Computed values

- GeSiO4 [Cmmm], +1% uniaxial strain along [100]: DFT-PBE calculated direct band gap 2.650 eV